{"compound": "Al2PAs", "space_group": "P-4m2", "method": "LDA", "bulk modulus [GPa]": 83}
{"compound": "Cd2HgSeTe2", "space_group": "I-4m2", "method": "PBEsol", "bulk modulus [GPa]": 45}
{"compound": "ordered W0.5Mo0.5N", "space_group": "P6_3/mmc, #194", "method": "PET-OMat-S (machine-learned potential)", "bulk modulus [GPa]": 378}
{"compound": "Sn4S5Se3", "space_group": "P3m1", "method": "PET-OMat-S+D3(BJ) (machine-learned potential)", "bulk modulus [GPa]": 35}
{"compound": "diamond (C)", "method": "PBE", "bulk modulus [GPa]": 434, "expt.": "bulk modulus 435 GPa (diamond)"}
{"compound": "InAlO3", "space_group": "R-3c, #167", "method": "PBEsol", "bulk modulus [GPa]": 197}
{"compound": "Al2NAs", "space_group": "P3m1, #156", "method": "PBE", "bulk modulus [GPa]": 97}
{"compound": "Fe5Cu4Pt", "space_group": "P4/mmm, #123", "method": "PET-OMat-S (machine-learned potential)", "bulk modulus [GPa]": 159}
{"compound": "ordered ZnS0.5Te0.5", "space_group": "R3m, #160", "method": "Stillinger-Weber (force field)", "bulk modulus [GPa]": 95}
{"compound": "Ta6ZrSiC4", "space_group": "P-6m2, #187", "method": "MACE-MPA-0 (machine-learned potential)", "bulk modulus [GPa]": 243}
{"compound": "InFeO3", "space_group": "R-3c, #167", "method": "SevenNet-0 (machine-learned potential)", "bulk modulus [GPa]": 133}
{"compound": "In2AlP2As", "space_group": "I-4m2", "method": "r2SCAN", "bulk modulus [GPa]": 72}
{"compound": "Cd3In2GeO8", "space_group": "Cm, #8", "method": "SevenNet-0 (machine-learned potential)", "bulk modulus [GPa]": 110}
{"compound": "ScYN2", "space_group": "P3m1", "method": "PBE", "bulk modulus [GPa]": 130}
{"compound": "fluorite-type BaCl2", "method": "LDA", "bulk modulus [GPa]": 40, "expt.": "BaCl2 (Pnma): bulk modulus 47.2 GPa"}
{"compound": "Ga4Al2P3As3", "space_group": "P3m1, #156", "method": "PBE", "bulk modulus [GPa]": 71}